Calculated properties

We ran r2SCAN+rVV10 with HSE06 band edges on Gd at the Pb position (Gd_Pb) in galena (lead monosulfide) (remark: a further charge may be stable; this method missed its lab check) and found that its highest stable charge state is 1 e and its lowest thermodynamically stable charge state is 0.00 e. We ran hybrid DFT (HSE06) on Ge at the Al position (Ge_Al) in Al2SbAs in P-4m2 (atomically ordered alloy) (remark: a further charge may be stable; this method missed its lab check) and found that its highest stable charge state is 1 e and its lowest thermodynamically stable charge state is 0.00 e. We ran DD-RSH-CAM on Ge at the Te position (Ge_Te) in BiSbTe3 in P2/m (ordered alloy, 2n, first shell of 1 Sb plus 2 Bi averaging 3.04 Å) (remark: a further charge may be stable; this method missed its lab check) and found that its highest stable charge state is 0.00 e and its lowest thermodynamically stable charge state is -2 e. We ran DD-RSH-CAM on Sn at the As position (Sn_As) in Al8SbAs7 in F-43m (site 24g of an ordered alloy, 4 Al neighbours, ⟨d⟩ = 2.47 Å) (remark: this method missed its lab check) and found that its highest stable charge state is 1 e and its lowest thermodynamically stable charge state is -1 e.